With r2SCAN on r2SCAN+rVV10 geometries, we obtain for a surface O atom (bonded to Si, and to Mo of the adsorbate; 0.1 Å above the adsorbate-free surface's top heavy atom) beside the adsorbed product of the step O-MoOCl3* + H2O → O-MoCl3(OH)2* (earlier: MoOCl4 binds at O-H and loses Cl as HCl) on α-cristobalite SiO2(101) with 4.9 single silanols per nm² (coverage 0.61 per nm²) (remark: the product may have lower forms) a Bader charge of O (ground state) of -1.24 e and a Bader charge of O (with the core hole, counting its charge) of -0.80 e.